Calculated properties

HSE06//r2SCAN+rVV10 predicts that α-cristobalite SiO2(101) with 4.9 NH2 per nm² (remark: the surface is metastable, as it has a lower form; a thin slab's edges, which may be those of its other face) has a valence band maximum relative to the vacuum level of -6.70 eV.

HSE06+D3(BJ)//r2SCAN+rVV10 gives bare monoclinic HfO2(-111) (remark: a thin slab's edges, which may be those of its other face) a valence band maximum relative to the vacuum level of -7.53 eV and a conduction band minimum relative to the vacuum level of -1.91 eV.

r2SCAN+rVV10 gives Si(111), with one Cl on each top Si atom (remark: a thin slab's edges, which may be those of its other face) a valence band maximum relative to the vacuum level of -5.93 eV and a conduction band minimum relative to the vacuum level of -4.74 eV.